DFT results

DFT (LDA) gives the (110) surface of SnGe2Si2 in C2/m (8.0 Å film, hydrogen-capped) (remark: doubtful: it includes the strain energy of another functional's geometry) an E_surf with the bulk solid and H₂ molecules as reference states of 0.286 J m⁻².
DFT-PBEsol gives the (110) ordered Sn₀.₂₅Ge₀.₇₅ surface in Pmm2, No. 25 (film thickness: 3.5 Å, termination: H) an E_surf with the bulk solid and H₂ molecules as reference states of 0.422 J m⁻².
PET-OMat-S (machine-learned potential) gives the (010) Ge1 Si2 Sn3 surface in Cm, No. 8 (film thickness: 8.5 Å, termination: H) an E_surf with the bulk solid and H₂ molecules as reference states of 0.195 J m⁻².
DFT-PBEsol gives the (100) surface of Ge in P43212 (5.9 Å film, hydrogen-capped) an E_surf with the bulk solid and H₂ molecules as reference states of 0.451 J m⁻².
PET-OMAD-S (machine-learned potential) gives the (010) Ge1 Si5 surface in Pmn2₁, No. 31 (film thickness: 11.6 Å, termination: H) an E_surf with the bulk solid and H₂ molecules as reference states of 0.229 J m⁻².
SevenNet-l3i5 (machine-learned potential) gives the (10-10) surface of SiSn in P-3m1 (3.7 Å film, hydrogen-capped) an E_surf with the bulk solid and H₂ molecules as reference states of 0.385 J m⁻².
DFT-PBEsol gives the (100) Ge2 Sn1 surface in C2/m, No. 12 (film thickness: 9.0 Å, termination: H) an E_surf with the bulk solid and H₂ molecules as reference states of 0.645 J m⁻².
PET-OMAD-S (machine-learned potential) gives the (001) ordered Ge₀.₂₅Si₀.₇₅ surface in Pmmn, No. 59 (film thickness: 21.9 Å, termination: H) (remark: doubtful: the cell's symmetry or starting geometry may have kept it from a lower structure) an E_surf with the bulk solid and H₂ molecules as reference states of 0.497 J m⁻².
rev-vdW-DF2 predicts that the (10-11) Ge5 Si1 surface in P-62m, No. 189 (film thickness: 8.8 Å, termination: H) (remark: doubtful: it includes the strain energy of another functional's geometry) has an E_surf with the bulk solid and H₂ molecules as reference states of 0.535 J m⁻².
DFT-r2SCAN predicts that the (010) surface of SnSiGe2 in Pmc21 (14.2 Å film, hydrogen-capped) has an E_surf with the bulk solid and H₂ molecules as reference states of 0.393 J m⁻².
DFT (LDA) gives the (010) ordered Sn₀.₅Ge₀.₂₅Si₀.₂₅ surface in P2₁/m, No. 11 (film thickness: 6.4 Å, termination: H) (remark: doubtful: it includes the strain energy of another functional's geometry) an E_surf with the bulk solid and H₂ molecules as reference states of 0.323 J m⁻².
DFT (LDA) gives the (010) Si surface in C2/m, No. 12 (film thickness: 7.7 Å, termination: H) (remark: doubtful: it includes the strain energy of another functional's geometry) an E_surf with the bulk solid and H₂ molecules as reference states of 0.058 J m⁻².
DFT-r2SCAN predicts that the (100) surface of SiGe in Pnnm (11.1 Å film, hydrogen-capped) (remark: doubtful: the cell's symmetry or starting geometry may have kept it from a lower structure) has an E_surf with the bulk solid and H₂ molecules as reference states of 0.571 J m⁻².
DFT-PBEsol predicts that the (010) surface of Si2GeSn in Fmm2 (9.7 Å film, hydrogen-capped) has an E_surf with the bulk solid and H₂ molecules as reference states of 0.287 J m⁻².
DFT-PBEsol predicts that the (010) Ge2 Si1 Sn3 surface in Cm, No. 8 (film thickness: 4.3 Å, termination: H) has an E_surf with the bulk solid and H₂ molecules as reference states of 0.370 J m⁻².
DFT (LDA) predicts that the (110) ordered Ge₀.₇₅Si₀.₂₅ surface in P2₁/m, No. 11 (film thickness: 10.1 Å, termination: H) (remark: doubtful: it includes the strain energy of another functional's geometry) has an E_surf with the bulk solid and H₂ molecules as reference states of 0.291 J m⁻².